Calculated properties

With PW6B95-D3(BJ)//ωB97X-D3(BJ), we obtain for the gas-phase ligand exchange WBr5 + SiH3N(CH3)2 → W(N(CH3)2)Br4 + SiH3Br (remark: not checked against measurements; strong spin-orbit coupling is left out) a reaction enthalpy at 298 K of -64.3 kJ/mol.
Calculations on Hf on Zr's site next to interstitial F in monoclinic ZrO2 [P21/c] (charge -1) with r2SCAN (remark: such values missed their lab check) yield an initial-state O 1s binding-energy shift from the perfect crystal (one atom 1.5 Å from the defect's centre, the lower in value of 2 sorts there) of -0.31 eV, an initial-state O 1s binding-energy shift from the perfect crystal (one atom 1.5 Å from the defect's centre, the higher in value of 2 sorts there) of -0.15 eV, an initial-state O 1s binding-energy shift from the perfect crystal (one atom 2.5 Å from the defect's centre, the lower in value of 2 sorts there) of -0.26 eV, an initial-state O 1s binding-energy shift from the perfect crystal (one atom 2.5 Å from the defect's centre, the higher in value of 2 sorts there) of -0.17 eV, an initial-state O 1s binding-energy shift from the perfect crystal (one atom 2.8 Å from the defect's centre) of -0.29 eV and an initial-state O 1s binding-energy shift from the perfect crystal (one atom 3.2 Å from the defect's centre) of -0.17 eV.
With DD-r2SCAN + one-dimensional multiphonon theory with HSE06 coupling, we obtain for the O vacancy neighboring a Ca dopant on a Ga site in monoclinic Ga2O3 (CN(O site) = 3 Ga at 1.91 Å on average, CN(Ga site) = 6 O at 2.00 Å on average, total moment 1 μ_B in the +2 charge state and 0 μ_B in the +1 charge state, using the metastable structure of the +2 charge state) (remark: the carrier changes its orbital on the way; the host also self-traps holes; from an extrapolated curve; the repulsion is overstated; such values missed their lab check badly, and real capture can be far faster) a direct multiphonon capture cross-section at 300 K (hole capture at charge +1) of 4.3e-19 cm².
Calculations on an N atom (bonded to 3 Si at 1.69 to 1.75 Å; 2.9 Å from the defect's centre; 3.6 Å into the amorphous Si2N2O from the interface) at an N vacancy (charge +1; 4.6 Å into the amorphous Si2N2O from the interface) in a stack of Si2N2O/Si(001) stack with r2SCAN ΔSCF on HSE06 geometries (remark: atoms' shifts narrowly missed their lab check; one small model of the interface) yield a core-level N 1s binding-energy shift (relative to the mean line inside the amorphous Si2N2O without the defect) of 0.64 eV.
With DD-r2SCAN, we obtain for Cd on Ga's site next to Cd on Ga's site in wurtzite GaN [P63mc] (net spin 2 μB at charge 0 and 1 μB at charge -1) (remark: such values missed their lab check) a vertical emission energy if radiative (electron capture at charge 0) of 2.68 eV and a vertical photoionization energy (hole release from charge 0) of 1.01 eV.
Calculations on a-In-Sn-Zn-O (In:Sn:Zn = 1:1:1) containing an H_i defect (mean over 4 sites with 1 In + 1 Sn + 1 Zn around the hydroxyl's O) with HSE06 (remark: a learned potential made the glass; not checked against measurements) yield a lowest single-hop barrier (charge +1, the proton moves to another O) of 0.73 eV.
With LC-ωPBE-D3(BJ)/SMD//B3LYP-D4 with no outer waters, we obtain for the aqueous conversion of [La(C2H7O7P2)(H2O)7]²⁺ (capped square antiprismatic, singlet, ligand bound by 2 phosphoryl O, protonated at alcohol O and phosphoryl O ×3) to [La(C2H7O7P2)(H2O)8]²⁺ (capped square antiprismatic, singlet, ligand bound by 1 phosphoryl O, protonated at alcohol O and phosphoryl O ×3) (balanced by liquid water; ligand, in any protonation state: 1-hydroxyethane-1,1-diphosphonate) (remark: not checked against measurements) a standard Gibbs energy change at 25 °C of 22.8 kJ/mol.
Calculations on a Zn atom (neighbours O at 1.92, 2.01 and 2.02 Å; H at 1.60 Å; nearest metal Zn at 2.80 Å; 1.6 Å from the defect) at interstitial H (charge -1; as H on metal; nearest metals Zn at 1.6 Å, Zn at 1.7 Å, Ga at 2.7 Å, Zn at 3.0 Å and Ga at 3.5 Å) in Ga-Zn-O in the amorphous phase (Ga:Zn at. ratio 1:2) with LAK on r2SCAN geometries (remark: such values missed their lab check; a learned potential made the glass; usually not the lowest form at this charge; includes a lasting rearrangement of the glass) yield a quadrupole coupling C_Q of ⁶⁷Zn of -17.8 MHz and a field-gradient asymmetry η of 0.30.
Calculations on CH3CHI adsorbed on CH2CHCH2-precovered Ru(0001) with 2.9 CH2CHCH2 per nm² (surface cell area 1.02 nm²) with r2SCAN+rVV10//rev-vdW-DF2 (remark: the same calculation in rev-vdW-DF2 missed its lab check on clean surfaces; an adsorbed state may be short-lived) yield a formation energy (against CH4(g), HI(g) and H2(g)) of 0.85 eV and a change in adsorption energy from the clean surface (positive if weaker) of -1.08 eV.
With ωB97M-V/SMD//B3LYP-D4, we obtain for the aqueous In(OH)2(H2O)-PH2 + HBr reaction (In–P cleavage, InP cluster model) (pathway with the new ligand coordinating to the metal first, 3 additional explicit waters, preformed etchant complex at 1 mol/L) (remark: this method missed its lab check; the change with temperature is unreliable; the metal has fewer neighbors than in many solids, so may react far more easily than its film; the metal may hold too few waters; ωB97M-V's barriers on metals are below measured ones) a Gibbs energy barrier at 80 °C (largest rise from the reactants or any minimum reached first) of 97.2 kJ/mol and a log10 of the Eyring rate per bond in s⁻¹ (80 °C, 1 mol/L of preassociated etchant) of -1.5.
With harmonic transition-state theory on rev-vdW-DF2, we obtain for the reaction SiH2Cl2* → SiHCl2* + H* on Si-terminated CoSi2(111) precovered with 3.4 (EtCp) per nm² (1.49 nm² cell) (remark: this method missed its lab check on clean surfaces' barriers; the layer has a lower arrangement that the search missed; the barrier may be too high, as the path starts above the reactants' lowest state; DFT didn't follow the whole path) a log10 of the forward rate constant in s⁻¹ (200 °C) of 0.8, a log10 of the forward rate constant in s⁻¹ (300 °C) of 2.6, a log10 of the forward rate constant in s⁻¹ (400 °C) of 3.9 and a log10 of the reaction probability per collision from the gas (300 °C, if the layer doesn't block it) of -10.3.
Calculations on the aqueous oxidation of the Si-H bond of Si-H at a corner of a ten-atom cage cut from silicon and capped with H, as on a (111) face (a cluster model of silicon) by H2O2 with HCl (+3 explicit H2O, [preassociated etchant] = 1 M, one-step oxidation) with ωB97M-V/C-PCM//B3LYP-D4 (remark: this method missed its lab check; the change with temperature is unreliable; B3LYP-D4 and ωB97M-V disagree, so the saddle may be misplaced; probably too high, as this functional overestimates saddles with a long O-O bond) yield a log10 of the Eyring rate per bond in s⁻¹ (80 °C, 1 mol/L of preassociated etchant) of -9.1.